{"formula": "amorphous InGaZnO4 of low density (5.24 g/cm³)", "case": "O atom (bonded to 1 In, 1 Ga and 1 Zn; 3.20 Å from the defect) at interstitial H (charge -1; as a hydroxyl; nearest metals Zn at 2.4 Å, In at 2.6 Å, In at 3.0 Å, Ga at 3.2 Å and Ga at 3.2 Å)", "xc": "r2SCAN", "remark": "not checked against measurements; a learned potential made the glass; metals trap two of the electrons, and in HSE06 such forms are almost never as stable as charge +1; includes a lasting rearrangement of the glass; without the cell's charged background, about 0.2 eV higher per unit of positive charge; with the core hole its sign may differ", "initial-state oxygen 1s core-electron binding energy minus its mean value in the film without defects [eV]": -0.07, "initial-state chemical shift of the O 1s XPS binding energy from the same atom's defect-free value [eV]": 0.08}